r2SCAN meta-GGA run on Ti-doped GaN (P63mc, 6.25% of Ga sites substituted, 2.7×10²¹ cm⁻³), supercell with periodic neutral dopants, lattice constants from r2SCAN for the undoped host, m site, no spin-orbit (remark: not checked against measurements; another form is close in energy, and other methods may prefer it; dopant states pin the Fermi level, so the carrier count is an estimate) finished: projection of the CBM state onto Ti = 0.7 %, minority-minus-majority spin splitting of the conduction band minimum (CBM) = 0.015 eV
r2SCAN meta-GGA run on V2N (P-31m), dissolved Rh, rich limits set by the pure elements or spontaneous vacancies, ignoring other compounds (remark: not checked against measurements) finished: Q_int (equilibrium, V-rich, from the most stable site) = 4.16 eV, Q_int (equilibrium, N-rich, from the most stable site) = 5.80 eV